compound, symmetry, system, theory, result
HfZr3O8, Pmm2, +4.5% shear strain between [100] and [010], PBE, energy relative to the unstrained cell 11.39 meV/atom; shear stress 7.052 GPa
H6InMg2Tl, P4/mmm, "+3.6% biaxial strain parallel to (100), zero out-of-plane strain", PET-OMat-S (machine-learned potential), "energy relative to the unstrained cell 8.666 meV/atom; mean in-plane stress, positive in tension 2.743 GPa"